Simulation summary

formula	space group	case	functional	result
YNiRuGe2	I-4m2	99Ru Mössbauer spectrum	r²SCAN	ruthenium isomer shift referenced to metallic ruthenium -0.40 mm/s; Mössbauer quadrupole coupling of ruthenium -0.32 mm/s; ruthenium electric field gradient (Vzz) -4.14 ×10²¹ V/m²; (Vxx − Vyy)/Vzz at the Ru site 0.00
AlNaCs2H6	Fm-3m, no. 225	-	r²SCAN	formation energy -0.33 eV per atom
YMg15	P-6m2	-	r²SCAN	shortest Mg–Mg distance 3.13 angstrom; shortest Y–Mg bond length 3.23 angstrom
ZnFeC2O6	P-1, no. 2	-	r2SCAN+U	V/N 9.6 Å3/atom
SnPbY	Cmcm, no. 63	-	r²SCAN	formation energy -0.58 eV per atom
K3ICl2	P-3m1	-	r2SCAN+rVV10	calculated energy gap 4.23 eV
InGa5	Cmmm	-	r²SCAN	CIE L* 97; color coordinate a* 0.00; CIE b* 0.00; C* (CIELAB color) 0.00
InY3	I4/mmm, no. 139	-	r²SCAN	DOS(EF) 0.70 per eV per atom